Simulation summary

| compound | space group | system | method | remark | top zone-centre optical mode [cm^-1] |
|---|---|---|---|---|---|
| LaPdZn<sub>2</sub> intermetallic | No. 160 | - | r2SCAN | without LO-TO splitting | 198 |
| YCuSn intermetallic | No. 186 | - | PET-OMAD-S (machine-learned potential) | without LO-TO splitting | 191 |
| ZnAl<sub>4</sub>As<sub>4</sub>S | No. 160 | - | PBEsol | without LO-TO splitting | 442 |
| ordered Mg<sub>2</sub>Ta<sub>0.5</sub>Nb<sub>0.5</sub>N<sub>3</sub> | No. 8 | at 2.5 GPa | r2SCAN | without LO-TO splitting | 835 |